Computed values

According to r²SCAN+D4, the (100) surface plane of CdZn₂S₃ [Imm2, orthorhombic] (d_slab = 3.9 Å) has a surface energy of 0.51 J/m².
At the PET-OMat-S (machine-learned potential) level, the (112̄0) surface plane of LuScO₂ [R3̄m, rhombohedral] (d_slab = 6.9 Å) shows a surface energy of 0.96 J/m².
At the HSE06 level, α-Li₂O shows a calculated maximum gap around the Fermi energy of 6.663 eV and a calculated occupied-unoccupied gap of 6.663 eV. When it is measured, the band gap is 8.0 eV (single crystal).
At the r²SCAN level, Pb3SSeTe [C2/m] shows a unit cell dimension a of 14.59 angstrom, a lattice constant b of 4.413 angstrom and a c lattice constant of 12.47 angstrom.
At the r²SCAN level, Alᵢ⁰ in Ga₃Al₃PAs₅ [P1, triclinic] (24-site supercell, all Δμ = 0 relative to the elemental phases) (remark: doubtful) shows a ΔEf of 2.98 eV.
At the PBEsol level, Ni substituting for Si in Cr4Al13Si4 [I-4m2] (1 in 8) shows a unit cell dimension a of 7.649 angstrom, a c lattice constant of 10.81 angstrom, an average distance from the dopant site to its 4 nearest neighbors of 2.416 angstrom and a relative change in mean atomic volume of -0.263 %.
According to PBEsol, LaRhNiP2 [P4/nmm] has a heat of formation of -1.17 eV atom⁻¹.
According to r²SCAN+D3(BJ)-ATM, Sn substituting for Ge in thortveitite-type Sc2Ge2O7 [C2/m] (1 in 6) has a calculated maximum gap around the Fermi energy of 4.720 eV and a calculated occupied-unoccupied gap of 4.720 eV.
According to r²SCAN+SOC, the (101) surface plane of Ag₉Cu [P4/m, tetragonal] (d_slab = 10.1 Å) (remark: doubtful: it includes the strain energy of another functional's geometry) has a surface energy of 1.14 J/m².
At the PBEsol level, the (010) surface plane of Ti₂W [P2₁/m, monoclinic] (d_slab = 4.5 Å) shows a surface energy of 2.31 J/m².
At the PBEsol level, SrAg₂Al₂ [I4/mmm, tetragonal] shows a B0 of 65 GPa.
At the r²SCAN level, Bi_Se in FrScSe₂ [P6₃/mmc, hexagonal] (1 in every 16 substituted) shows a unit cell dimension a of 4.071 angstrom, a c lattice constant of 17.06 angstrom, an average distance from the dopant site to its 3 nearest neighbors of 3.018 angstrom and a relative change in mean atomic volume of 1.774 %.
At the r²SCAN+SOC level, a free-standing 2D crystal of W₂S₃Te [C2/m, monoclinic] (1L) (remark: doubtful) shows an electron affinity χ of 4.38 eV.
According to HSE06+D3(BJ), V_Bi⁰ (site 1 of 3) in Bi₃SbSeTe₅ [Cm, monoclinic] (supercell size: 30 atoms) has a calculated occupied-unoccupied gap of 0.000 eV.
According to WC, the (110) surface of BaZnOS [Pca21] (10.2 Å film) has an electron affinity χ of 1.62 eV.
According to PBEsol, Ni5Cu [P-6m2] has a magnetic moment per atom of 0.46 μB/atom.
At the HSE06 level, Cd₃Hg₂ZnSbSe₅ [P1, triclinic] (closely spaced dopants) (remark: doubtful: it includes the strain energy of another functional's geometry) shows a defect–defect interaction energy (negative if attractive) of -1.131 eV.
According to PET-MAD-S 1.6 (machine-learned potential), In_Ag⁰ (6-fold site) in Sr₃Ag₈In₃ [C2/m, monoclinic] (28-site supercell, all Δμ = 0 relative to the elemental phases) has a ΔEf of -0.35 eV.
At the PBEsol level, TiV₃O₈ [C222, orthorhombic] shows a magnetic moment per atom of 0.25 μB/atom.
According to HISS, Hf4Mn2FeCo5 [C2/m] has a magnetic moment per atom of 1.07 μB/atom.
At the SevenNet-0 (machine-learned potential) level, Sc₂CuAgO₄ [C2/m, monoclinic] shows a G_VRH of 36.10 GPa, a Young's modulus E in the Hill approximation of 98.90 GPa, a highest Γ-point phonon frequency of the simulation cell of 667.2 cm⁻¹, a formation energy referenced to the P63/mmc phases of ScCuO₂ and ScAgO₂ of 16.42 meV atom⁻¹, a Poisson's ratio (Voigt–Reuss–Hill average) of 0.370 and an isotropic aggregate VP of 5.943 km/s.
According to HSE06, YRh₂NiSi₂ [Imma, orthorhombic] has an electronic DOS in a window of about ±0.4 eV centered on the Fermi energy of 0.269 states/eV per atom.
At the rSCAN level, Br_S in 3R-LiTiS₂ (12.5% Br substitution) shows an electronic DOS in a window of about ±0.4 eV centered on the Fermi energy of 0.537 states/eV per atom.
At the PBEsol level, the (110) surface of BeGeN2 [I-42d] (4.4 Å film) shows an electron affinity χ of 4.66 eV.